First-principles data

Task: estimate the r²SCAN result for Au3Al (Immm, No. 71).
Answer: elastic constant (C11) 158 GPa, elastic constant (C12) 139 GPa, elastic constant (C13) 126 GPa, elastic constant (C22) 200 GPa, elastic constant (C23) 104 GPa and elastic constant (C33) 142 GPa